silicon, interstitial Si complexed with substitutional Sb (Siᵢ–Sb(Si)), net spin 0 μB at charge +1 and 1 μB at charge 0, in a metastable form at charge +1 / DD-r2SCAN (remark: it has rearranged away from the named sites; such values missed their lab check) / photoluminescence linewidth at 0 K for recombination of a conduction-band electron with the defect in charge state +1 0.06 eV / emission linewidth at 0 K for hole capture by the 0 charge state 0.05 eV
anatase titanium dioxide (I4₁/amd), Co at the Ti position (Co(Ti)), net spin 3 μB at charge 0 and 4 μB at charge -1, in a metastable form at charge 0 / HISS (remark: the same atoms are lower as another defect; such values missed their lab check) / photoluminescence linewidth at 0 K for recombination of a conduction-band electron with the defect in charge state 0 0.64 eV
HZO (Pc), Ag at the Hf position (Ag(Hf)), net spin 0 μB at charge -1 and 1 μB at charge -2 / r²SCAN (remark: such values missed their lab check) / photoluminescence linewidth at 0 K for recombination of a conduction-band electron with the defect in charge state -1 0.55 eV
baddeleyite-type hafnium oxide, Hf vacancy complexed with W at the Hf position (V(Hf)–W(Hf)), net spin 1 μB at charge +1 and 0 μB at charge 0, in a metastable form at charge 0 / HSE06 (remark: one charge is never the lowest (negative U); such values missed their lab check) / photoluminescence linewidth at 0 K for recombination of a conduction-band electron with the defect in charge state +1 0.58 eV
4H-silicon carbide, F interstitial complexed with F at the C position (Fᵢ–F(C)), on the quasi-cubic site of C, net spin 1 μB at charge +1 and 0 μB at charge 0 / r²SCAN (remark: such values missed their lab check) / emission linewidth at 0 K for hole capture by the 0 charge state 0.27 eV
wurtzite GaN (P63mc), P on N's site next to interstitial Ga, net spin 0 μB at charge +3 and 1 μB at charge +2, in a metastable form at charge +2 / HSE06 (remark: one charge is never the lowest (negative U); such values missed their lab check) / emission linewidth at 0 K for hole capture by the +2 charge state 0.43 eV
α-alumina (R3̄c), Cu at the Al position (Cu(Al)), net spin 2 μB at charge 0 and 1 μB at charge -1 / HISS (remark: such values missed their lab check) / emission linewidth at 0 K for hole capture by the -1 charge state 0.68 eV